GGA-PBEsol gives Bi4Li4SSe3 [Cm] a mixing enthalpy with respect to P21/m LiBiS and P21/m LiBiSe of -0.765 meV per atom. HSE gives Li2Bi2SeS [Pm] (remark: doubtful: it includes the strain energy of another functional's geometry) a mixing enthalpy with respect to P21/m LiBiS and P21/m LiBiSe of 2.356 meV per atom.